Computed values

Q: What does r2SCAN meta-GGA give for a lanthanum–copper defect pair (La_Hf–Cu_i) in baddeleyite-type hafnium(IV) oxide (N↑ − N↓ equivalent to 1 μB at q = -1 and 0 μB at q = -2) (remark: one charge is never the lowest (negative U); the host also self-traps holes; such values missed their lab check)?
A: The full width at half maximum of the emission band at 0 K for hole capture at charge -2 is 0.49 eV.

Q: What does DD-r2SCAN give for a carbon substitutional on oxygen (C_O) in HfZrO4 (hafnium zirconate) (Pc) (O site, 2 Hf + 2 Zr neighbours at a mean 2.19 Å, net moment 1 μB at charge -1 and 0 μB at charge -2) (remark: one charge is never the lowest (negative U); such values missed their lab check)?
A: The 0 K emission peak width (FWHM) for capture of a CBM electron by the -1 charge state is 0.51 eV.

Task: estimate the r2SCAN meta-GGA result for a fluorine–vacancy defect pair (F_C–Va_C) in 4H-carborundum (P6_3mc) (hk configuration on the C sublattice, M = 1 μB (q = +2) and 0 μB (q = +1), metastable geometry in the +2 charge state) (remark: it has rearranged away from the named sites; such values missed their lab check).
Answer: 0 K emission peak width (FWHM) for capture of a CBM electron by the +2 charge state 0.35 eV

Task: estimate the DD-r2SCAN result for C on O's site in hexagonal La2O3 (P-3m1) (net spin 2 μB at charge 0 and 1 μB at charge -1) (remark: the host also self-traps holes; such values missed their lab check).
Answer: full width at half maximum of the emission band at 0 K for hole capture at charge -1 0.41 eV

Task: estimate the HISS result for N on O's site next to Zn on Ga's site in InGaZnO4 (P2/m) (with its cations ordered, on the O site with 2 Ga + 2 Zn neighbours at a mean 1.99 Å, net spin 2 μB at charge +2 and 1 μB at charge +1, in a metastable form at charge +1) (remark: one charge is never the lowest (negative U); such values missed their lab check).
Answer: full width at half maximum of the emission band at 0 K for hole capture at charge +1 0.53 eV

Task: estimate the DD-r2SCAN result for an aluminum–germanium defect pair (Al_Si–Ge_Si) in low quartz (silicon(IV) oxide) (N↑ − N↓ equivalent to 1 μB at q = 0 and 0 μB at q = -1) (remark: such values missed their lab check).
Answer: 0 K emission peak width (FWHM) for capture of a CBM electron by the 0 charge state 0.74 eV and full width at half maximum of the emission band at 0 K for hole capture at charge -1 0.64 eV

Task: estimate the HSE06 hybrid DFT result for a gallium–vacancy defect pair (Ga_In–Va_In) in bixbyite diindium trioxide (on In bonded to 6 O at 2.19 Å on average and In bonded to 6 O at 2.19 Å on average, magnetization 2 μB per cell at charge +1 and 1 μB per cell at charge 0) (remark: the same atoms are lower as another defect; such values missed their lab check).
Answer: 0 K emission peak width (FWHM) for capture of a CBM electron by the +1 charge state 0.48 eV

Q: What does r2SCAN meta-GGA give for Mn on Zr's site in monoclinic ZrO2 (P21/c) (net spin 4 μB at charge -1 and 5 μB at charge -2) (remark: the host also self-traps holes; such values missed their lab check)?
A: The full width at half maximum of the emission band at 0 K for hole capture at charge -2 is 0.49 eV.

Q: What does r2SCAN meta-GGA give for a nitrogen–nickel defect pair (N_Si–Ni_i) in diamond cubic elemental silicon (net spin moment: 0 μB for charge +1, 1 μB for charge 0, metastable defect configuration for charge 0) (remark: such values missed their lab check)?
A: The 0 K emission peak width (FWHM) for capture of a CBM electron by the +1 charge state is 0.10 eV.

Task: estimate the DD-r2SCAN result for F on N's site next to Sc on Ga's site in wurtzite GaN (P63mc) (net spin 1 μB at charge +1 and 0 μB at charge 0) (remark: one charge is never the lowest (negative U); it has rearranged away from the named sites; such values missed their lab check).
Answer: full width at half maximum of the emission band at 0 K for hole capture at charge 0 0.46 eV

Task: estimate the HISS result for a zinc substitutional on yttrium (Zn_Y) in cubic yttrium sesquioxide (Ia-3) (Y site, CN = 6 (O), d_avg = 2.28 Å, M = 2 μB (q = +1), 1 μB (q = 0)) (remark: the same atoms are lower as another defect; such values missed their lab check).
Answer: 0 K emission peak width (FWHM) for capture of a CBM electron by the +1 charge state 0.56 eV

Task: estimate the HSE06 hybrid DFT result for Ti on Al's site in rhombohedral LaAlO3 (R-3c) (net spin 0 μB at charge +1 and 1 μB at charge 0) (remark: such values missed their lab check).
Answer: full width at half maximum of the emission band at 0 K for hole capture at charge 0 0.55 eV

Q: What does HISS give for a vanadium substitutional on titanium in rutile (titanium(IV) oxide) (N↑ − N↓ equivalent to 1 μB at q = 0 and 2 μB at q = -1) (remark: depends on the cell's size; the host also self-traps holes; such values missed their lab check)?
A: The full width at half maximum of the emission band at 0 K for hole capture at charge -1 is 0.49 eV.

Task: estimate the HISS result for a tantalum substitutional on aluminum (Ta_Al) in corundum (aluminum(III) oxide) (net spin moment: 1 μB for charge -3, 0 μB for charge -4, metastable defect configuration for charge -3) (remark: one charge is never the lowest (negative U); an unsure charge correction; such values missed their lab check).
Answer: full width at half maximum of the emission band at 0 K for hole capture at charge -4 0.66 eV

Q: What does HSE06 hybrid DFT give for a carbon–vacancy defect pair (C_N–Va_N) in β-trisilicon tetranitride (P6_3/m) (3-fold Si-coordinated N site (mean distance 1.73 Å) and 3-fold Si-coordinated N site (mean distance 1.74 Å), total magnetic moment 0 μB for q = +2 and 1 μB for q = +1, metastable configuration for q = +1) (remark: one charge is never the lowest (negative U); such values missed their lab check)?
A: The 0 K emission peak width (FWHM) for capture of a CBM electron by the +2 charge state is 0.61 eV.

Task: estimate the r2SCAN meta-GGA result for a carbon–vacancy defect pair (C_N–Va_Al) in 2H-aluminium nitride (N↑ − N↓ equivalent to 0 μB at q = +2 and 1 μB at q = +1) (remark: it has rearranged away from the named sites; the same atoms are lower as another defect; one charge is never the lowest (negative U); an unsure charge correction; such values missed their lab check).
Answer: 0 K emission peak width (FWHM) for capture of a CBM electron by the +2 charge state 0.59 eV and full width at half maximum of the emission band at 0 K for hole capture at charge +1 0.57 eV

Task: estimate the DD-r2SCAN result for interstitial H in zinc-blende GaP (F-43m) (net spin 0 μB at charge +1 and 1 μB at charge 0, in a metastable form at charge 0) (remark: one charge is never the lowest (negative U); such values missed their lab check).
Answer: 0 K emission peak width (FWHM) for capture of a CBM electron by the +1 charge state 0.12 eV and full width at half maximum of the emission band at 0 K for hole capture at charge 0 0.24 eV

Task: estimate the r2SCAN meta-GGA result for Ti on Ga's site next to a vacancy of O in β-Ga2O3 (C2/m) (on the Ga site with 6 O neighbours at a mean 2.00 Å and the O site with 3 Ga neighbours at a mean 1.87 Å, net spin 1 μB at charge +2 and 0 μB at charge +1, in a metastable form at charge +2) (remark: one charge is never the lowest (negative U); the pair isn't bound at some charges; such values missed their lab check).
Answer: 0 K emission peak width (FWHM) for capture of a CBM electron by the +2 charge state 0.51 eV